compound & system & theory & remark & result \\
\hline
amorphous InGaZnO4 & O atom (bonded to 2 In and 1 Ga; 2.82 Å from the defect) at an O vacancy holding two H (charge +2; as one H on metal and a hydroxyl; the missing O was bonded to 3 In and 1 Zn; nearest metals In at 1.8 Å, Zn at 2.0 Å, In at 2.4 Å, In at 2.6 Å and Ga at 3.5 Å) & r²SCAN & such values missed their lab check; a learned potential made the glass; includes a lasting rearrangement of the glass & quadrupole coupling C_Q of ¹⁷O 3.96 MHz; field-gradient asymmetry η 0.68 \\
amorphous In-Ga-Zn oxide (In:Ga:Zn = 3:1:2) & O atom (bonded to 2 In, 1 Ga and 1 Zn at 1.79 to 2.29 Å), defect-free, quenched sample 4 & LAK on r²SCAN geometries & such values missed their lab check; a learned potential made the glass & quadrupole coupling C_Q of ¹⁷O -3.21 MHz \\
amorphous Ga-Zn-O with Ga:Zn = 1:1 & O atom (bonded to 3 Ga; 3.54 Å from the defect) at interstitial H (charge -1; as a hydroxyl; nearest metals Ga at 2.4 Å, Zn at 2.4 Å, Ga at 2.7 Å, Ga at 2.8 Å and Ga at 2.8 Å) & LAK on r²SCAN geometries & such values missed their lab check; a learned potential made the glass; metals trap two of the electrons, and in HSE06 such forms are almost never as stable as charge +1; includes a lasting rearrangement of the glass & quadrupole coupling C_Q of ¹⁷O 3.93 MHz \\
amorphous Ga-Zn-O with Ga:Zn = 1:2 & O atom (bonded to 3 Ga; to 3 Ga and 1 Zn without the defect; 2.54 Å from the defect) at an O vacancy holding one H (charge -1; as H on metal; the missing O was bonded to 2 Ga and 1 Zn; nearest metals Ga at 1.6 Å, Ga at 1.7 Å, Zn at 2.1 Å, Zn at 2.6 Å and Zn at 3.5 Å) & r²SCAN & such values missed their lab check; a learned potential made the glass; metals trap two of the electrons, and in HSE06 such forms are almost never as stable as charge +1 & quadrupole coupling C_Q of ¹⁷O 5.25 MHz; field-gradient asymmetry η 0.35 \\
amorphous mixed oxide of indium, gallium and zinc in the atomic proportions 4:2:3 & O atom (bonded to 1 In and 2 Ga; 3.80 Å from the defect) at an O vacancy holding two H (charge +2; as one H on metal and a hydroxyl; the missing O was bonded to 2 In and 2 Ga; nearest metals Ga at 1.8 Å, Ga at 2.2 Å, In at 2.4 Å, In at 2.5 Å and Zn at 3.5 Å) & HSE06 on r²SCAN geometries & such values missed their lab check; a learned potential made the glass & quadrupole coupling C_Q of ¹⁷O -3.20 MHz \\
amorphous mixed oxide of indium, gallium and zinc in the atomic proportions 4:1:1 & O atom (bonded to 3 In at 2.13 to 2.20 Å), no defects, quench #4 & HSE06 on r²SCAN geometries & such values missed their lab check; a learned potential made the glass & quadrupole coupling C_Q of ¹⁷O 1.84 MHz \\
amorphous In-Ga-O with In:Ga = 1:1 & O atom (bonded to 2 In and 2 Ga at 1.87 to 2.29 Å), no defects, quench #4 & LAK on r²SCAN geometries & such values missed their lab check; a learned potential made the glass & quadrupole coupling C_Q of ¹⁷O 3.02 MHz \\
amorphous In-Zn-O with In:Zn = 5:1 & O atom (bonded to 4 In; 3.42 Å from the defect) at an O vacancy holding one H (charge -1; as H on metal; the missing O was bonded to 3 In; nearest metals In at 1.9 Å, In at 2.0 Å, In at 2.4 Å, In at 2.7 Å and Zn at 4.0 Å) & LAK on r²SCAN geometries & such values missed their lab check; a learned potential made the glass; the structure isn't a minimum in HSE06; it may ionize in a larger cell; metals trap two of the electrons, and in HSE06 such forms are almost never as stable as charge +1 & quadrupole coupling C_Q of ¹⁷O 1.14 MHz \\
amorphous In-Zn-O with In:Zn = 1:3 & O atom (bonded to 3 Zn; to 4 Zn without the defect; 1.72 Å from the defect) at interstitial H (charge +1; as a hydroxyl; nearest metals Zn at 2.5 Å, Zn at 2.5 Å, Zn at 2.5 Å, Zn at 2.6 Å and Zn at 2.7 Å) & HSE06 on r²SCAN geometries & such values missed their lab check; a learned potential made the glass & quadrupole coupling C_Q of ¹⁷O 3.39 MHz \\
Ga$_{2}$O$_{3}$ in the amorphous phase & O atom (bonded to 3 Ga at 1.86 to 1.90 Å), no defects, quench #1 & LAK on r²SCAN geometries & such values missed their lab check; a learned potential made the glass & quadrupole coupling C_Q of ¹⁷O 5.96 MHz \\
amorphous In-Ga-O with In:Ga = 3:1 & O atom (bonded to 1 In and 2 Ga at 1.81 to 2.24 Å), no defects, quench #2 & r²SCAN with semicore states & such values missed their lab check; a learned potential made the glass & quadrupole coupling C_Q of ¹⁷O 5.67 MHz \\
amorphous mixed oxide of indium, gallium and zinc in the atomic proportions 10:1:1 & O atom (neighbours Zn at 1.99 Å (which has 4 O), Zn at 2.07 Å (5 O), In at 2.13 Å (4 O), In at 2.16 Å (4 O); 2.43 Å from the defect) at an O vacancy (charge 0; the missing O was bonded to 4 In; nearest metals In at 2.0 Å, In at 2.0 Å, In at 2.5 Å, In at 3.0 Å and Zn at 3.4 Å) & HSE06 on r²SCAN geometries & such values missed their lab check; a learned potential made the glass; it may ionize in a larger cell & quadrupole coupling C_Q of ¹⁷O 1.71 MHz; field-gradient asymmetry η 0.24 \\
amorphous mixed oxide of indium, gallium and zinc in the atomic proportions 1:3:2 & O atom (bonded to 1 Ga and 2 Zn at 1.81 to 1.99 Å), no defects, quench #3 & LAK on r²SCAN geometries & such values missed their lab check; a learned potential made the glass & quadrupole coupling C_Q of ¹⁷O 5.98 MHz \\
amorphous In-Ga-O with In:Ga = 2:1 & O atom (bonded to 2 In and 1 Ga; 3.06 Å from the defect) at an O vacancy holding one H (charge +1; as H on metal; the missing O was bonded to 2 In and 1 Ga; nearest metals In at 1.9 Å, In at 2.1 Å, Ga at 2.6 Å, Ga at 3.1 Å and Ga at 3.3 Å) & r²SCAN & such values missed their lab check; a learned potential made the glass & quadrupole coupling C_Q of ¹⁷O 6.15 MHz; field-gradient asymmetry η 0.30 \\
amorphous mixed oxide of indium, gallium and zinc in the atomic proportions 5:1:6 & O atom (bonded to 1 In and 3 Zn at 1.88 to 2.26 Å), no defects, quench #1 & r²SCAN & such values missed their lab check; a learned potential made the glass & quadrupole coupling C_Q of ¹⁷O -2.28 MHz; field-gradient asymmetry η 0.58 \\
amorphous In-Ga-Zn oxide (In:Ga:Zn = 2:2:1) & O atom (bonded to 1 In and 2 Ga; 2.94 Å from the defect) at interstitial H (charge -1; as H on metal; nearest metals In at 1.8 Å, Ga at 2.7 Å, In at 2.9 Å, Ga at 3.3 Å and Ga at 3.7 Å) & r²SCAN & such values missed their lab check; a learned potential made the glass; usually not the lowest form at this charge; includes a lasting rearrangement of the glass & quadrupole coupling C_Q of ¹⁷O 5.61 MHz; field-gradient asymmetry η 0.23 \\